Calculated properties

Crystal & Symmetry & System & Functional & Remark & Result \\
\hline
α-cristobalite SiO2(101) with 4.9 single silanols per nm² & - & band of the rock of CH3 bonded to C (the lower in wavenumber of 2 such; one mode per cell) at the reacting site after the step O-H* + Hf(MeCp)2Me(OMe) → O-Hf(MeCp)Me(OMe)* + MeCpH, 1.6 nm² cell & r²SCAN+rVV10 & such values missed their lab check in r2SCAN+rVV10; the product may have lower forms & harmonic vibrational wavenumber ν̃ 990 1/cm; harmonic frequency of the deuterated isotopologue (D replacing H) 782 1/cm \\
wurtzite ZnO & P63mc & Li on Zn's site next to Si on Zn's site, charge +1, Cs symmetry, local vibrational mode: the 6th highest of 8 found about its light atoms, in a phonon gap & DFT (r2SCAN) & its lab check passed, but had no case like this; further local modes may be missing & ω_harm 351 1/cm; harmonic vibrational frequency with ¹⁸O substituted for ¹⁶O at an O site 1.95 Å from the defect Li atom 344 1/cm \\